Computed values

Task: estimate the r2SCAN+rVV10 result for a surface Zr atom (bonded to 6 O, and to Cl of the adsorbate; 1.4 Å below the adsorbate-free surface's top heavy atom; one of 2 alike) beside reacted AlCl3 (split into AlCl2 (on O and Zr) and Cl (on Zr)) on bare, unpassivated (-111) surface of the monoclinic polymorph of ZrO2 (0.75 nm⁻² coverage) (remark: other products may be lower).
Answer: shortest Zr–O bond length 2.09 Å, length of the longest zirconium–oxygen bond 2.20 Å and Zr(surface)-Cl(adsorbate) bond distance 2.72 Å